Computed values

amorphous-phase InGaZnO4, O atom (bonded to 1 In and 2 Zn; to 1 In and 3 Zn without the defect; 3.24 Å from the defect) at an O vacancy (charge +2; the missing O was bonded to 2 Ga and 1 Zn; nearest metals Zn at 1.6 Å, Ga at 2.3 Å, Ga at 2.3 Å, Ga at 2.6 Å and Ga at 3.2 Å) by DFT-r2SCAN (remark: such values missed their lab check; a learned potential made the glass) → ¹⁷O quadrupole coupling constant (C_Q) 4.54 MHz, electric field gradient asymmetry parameter 0.56